* Mg2Rh3In (Cmmm): r²SCAN longest Rh bond length in the first coordination shell 2.726 Å
* indium tantalate (InTaO4) (I41/a): r²SCAN calculated minimum direct band gap 3.287 eV
* α-oxygen (O), P = 6 GPa: Hartree-Fock maximum local spin moment 0.728 μB
* Au3Ag2Sn (R32): r2SCAN+SOC mean density of states in a window of roughly ±0.2 eV centred on EF 0.238 states/eV per atom
* Zn2GeSeS3 (Cm): r2SCAN+SOC E_f -0.71 eV per atom
* zirconium dialuminide (ZrAl2) (P6/mmm): DFT-LDA mean density of states in a window of roughly ±0.2 eV centred on EF 0.391 states/eV per atom
* ZrSeTe (C2/m), +0.8% [100] uniaxial strain: r2SCAN+rVV10 min. optical phonon freq. at Γ (imag. as negative) 64.68 cm-1
* Sc2SnS (R-3m): HSE mean density of states in a window of roughly ±0.2 eV centred on EF 0.547 states/eV per atom, average Fermi velocity 4.578 10⁵ m/s
* In3TeSeS (P3m1): GGA-PBEsol G_Hill 14.19 GPa, VRH Young's modulus 39.09 GPa, elastic constant C11 73.79 GPa, elastic constant C12 48.24 GPa, elastic constant C13 43.38 GPa, elastic constant C33 63.55 GPa
* LiLuS2 (R-3m): GGA-PBEsol E_f -1.87 eV per atom
* ordered WSi0.75Ge1.25 (Imm2), P = 5 GPa: r²SCAN (remark: without LO-TO splitting) highest Γ-point phonon frequency 380 cm-1
* ZrNbSi (Ima2): r²SCAN mean density of states in a window of roughly ±0.2 eV centred on EF 0.568 states/eV per atom, Drude plasma energy ħω_p averaged over directions 3.815 eV, ρ0λ averaged over transport directions 14.46 10⁻¹⁶ Ω m²